Task: estimate the HSE06 result for Pt₃Ru (Pmmm) (remark: doubtful: it includes the strain energy of another functional's geometry).
Answer: energy of formation 0.02 eV per atom